Computed values

We ran HSE03 on a two-dimensional (2D) nanosheet of MnSeTe (bilayer, parallel stacking, Se over Se) (remark: doubtful) and found that its work function is 4.9 eV.